Within DFT-PBE, rhombohedral ordered Zn0.5Cd0.5SnO3 [R3] (remark: doubtful: it includes the strain energy of another functional's geometry) is found to have a mixing energy relative to CdSnO3 and ZnSnO3 in the R-3 structure of 11.75 meV/atom.